First-principles data

Compound, Case, Functional, Remark, Result
"methylated amorphous SiO2 (a model of SiOCH), with 2.8 Si-CH3 and 1.4 OH per nm²", "reaction OctSH → C8H17S* + H* (by S-H scission, opening one of the surface's Si-O bonds; OctSH = 1-octanethiol), 2.90 nm² cell, gas at 10 Pa", transition-state theory on optB88-vdW//r2SCAN+rVV10, r2SCAN+rVV10 missed its lab check on sticking probabilities; one patch of a glass that a learned potential made; the slab may have a lower form, "k_B T² d ln k/dT for the reaction from the adsorbed state at 250 °C 1.41 eV; log10 of the rate constant from the adsorbed state in s⁻¹ at 250 °C -1.2; common logarithm of the rate coefficient for the reverse process (per second) at 250 °C 4.4; lg(r_f / s⁻¹) per site, reverse reaction excluded, T = 250 °C -5.8"
amorphous Si3N4 surface with 4.3 NH2 nm⁻² and 4.3 NH nm⁻², "reaction [C2H2N3]* + HfCl4 → Cl* + [C2H2N3]HfCl3 at a full inhibitor layer of 1,2,4-triazole (bound by triazole + NH2* → C2H2N3* + NH3; 3.4 per nm²), less one molecule per cell,, 1.16 nm² supercell, gas pressure 10 Pa", transition-state theory on ωB97M-V//r2SCAN+rVV10, "not checked against measurements; from a constrained structure, not a true saddle; its edge-sharing tetrahedra may be unusually reactive; one patch of a glass that a learned potential made; the slab has a lower form; with estimated vibrations", k_B T² d ln k/dT for the reaction from the adsorbed state at 250 °C 2.31 eV; log10 of the rate constant from the adsorbed state in s⁻¹ at 250 °C -9.1; common logarithm of the rate coefficient for the reverse process (per second) at 250 °C 5.3; log10 of the reaction probability per surface collision at 250 °C -4.4
amorphous Al2O3 film surface with an areal OH density of 7.2/nm², "reaction Ru(tmm)(CO)3 → Ru(tmm)(CO)2* + CO (Ru(tmm)(CO)3 = tricarbonyl(trimethylenemethane)ruthenium) at a full inhibitor layer of (dimethylamino)trimethylsilane (bound by SiMe3(NMe2) + H* → SiC3H9* + C2H7N; 2.7 per nm²), less one molecule per cell,, 1.11 nm² supercell, gas pressure 10 Pa", transition-state theory on HSE06-D3(BJ)//r2SCAN+rVV10, not checked against measurements; one patch of a glass that a learned potential made; the slab has a lower form; with estimated vibrations, k_B T² d ln k/dT for the reaction from the adsorbed state at 250 °C 1.79 eV; log10 of the rate constant from the adsorbed state in s⁻¹ at 250 °C -4.2; common logarithm of the rate coefficient for the reverse process (per second) at 250 °C 11.5; log10 of the reaction probability per surface collision at 250 °C -15.0
clean (0001) surface of ruthenium, "reaction RuCpEt(CO)2 → C9H9O2Ru* + H* (by C-H scission; RuCpEt(CO)2 = dicarbonyl(cyclopentadienyl)(ethyl)ruthenium) at a full inhibitor layer of acetylacetone (enol) (bound by Hacac → C5H7O2* + ½ H2; 2.5 per nm²), less one molecule per cell,, 1.57 nm² supercell, gas pressure 10 Pa", transition-state theory on rev-vdW-DF2//r2SCAN+rVV10, not checked against measurements; with estimated vibrations, k_B T² d ln k/dT for the reaction from the adsorbed state at 250 °C 0.21 eV; log10 of the rate constant from the adsorbed state in s⁻¹ at 250 °C 9.0; common logarithm of the rate coefficient for the reverse process (per second) at 250 °C 8.0; log10 of the reaction probability per surface collision at 250 °C -2.8
bare Cu(111), "reaction [C4H9S]* + MoO2Cl2 → Cl* + [C4H9S]MoO2Cl at a full inhibitor layer of butanethiol (bound by BuSH → C4H9S* + ½ H2; 6.1 per nm²), 1.48 nm² cell, gas at 10 Pa", transition-state theory on rev-vdW-DF2//r2SCAN+rVV10, "not checked against measurements; a lower path may exist; from a constrained structure, not a true saddle; with estimated vibrations", k_B T² d ln k/dT for the reaction from the adsorbed state at 400 °C 2.28 eV; log10 of the rate constant from the adsorbed state in s⁻¹ at 400 °C -4.9; log10 of the reaction probability per surface collision at 400 °C -18.6
clean (110) surface of tungsten, "reaction Hf(NMe2)4 → C8H23HfN4* + H* (by C-H scission; Hf(NMe2)4 = tetrakis(dimethylamido)hafnium) at a full inhibitor layer of methanesulfonic acid (bound by MeSO3H → CH3SO3* + ½ H2; 6.1 per nm²), less one molecule per cell,, 1.48 nm² supercell, gas pressure 10 Pa", transition-state theory on r2SCAN+rVV10, "not checked against measurements; a lower path may exist; an unconfirmed saddle; its electronic state is in doubt; the inhibitors move aside, over an unknown barrier; with estimated vibrations", k_B T² d ln k/dT for the reaction from the adsorbed state at 250 °C 1.48 eV; log10 of the prefactor of the reaction from the adsorbed state in s⁻¹ at 250 °C 8.5; log10 of the rate constant from the adsorbed state in s⁻¹ at 250 °C -5.8